DFT results

| Compound | System | Functional | Remark | Result |
|---|---|---|---|---|
| α-cristobalite SiO2(101) with 4.9 single silanols per nm² | band of the C-C stretch of CH3 bonded to C (mixed with the C-C stretch of CH2 bonded to C and Si; one mode per cell) at the reacting site after the step O-H* + Si(nPr)(OMe)3 → O-Si(nPr)(OMe)2* + MeOH, 1.6 nm² cell | r2SCAN+rVV10 | such values missed their lab check in r2SCAN+rVV10; the product may have lower forms | harmonic frequency ω 1075 cm⁻¹ |
| hydroxylated monoclinic HfO2(-111) surface (2.3 terminal OH/nm², 2.3 bridging OH/nm²) | N atom (bonded to 2 H and C, and to Hf of the surface; donating an H bond to O) of intact adsorbed tBuNH2, coverage 0.76 per nm² | r2SCAN ΔSCF on r2SCAN+rVV10 geometries | not checked against measurements | core-level N 1s binding-energy shift (relative to N bonded to 2 H and C in gaseous tBuNH2) -0.36 eV; initial-state part of the N 1s shift (relative to N bonded to 2 H and C in gaseous tBuNH2) 1.31 eV; final-state (screening) part of the N 1s shift (relative to N bonded to 2 H and C in gaseous tBuNH2) -1.67 eV |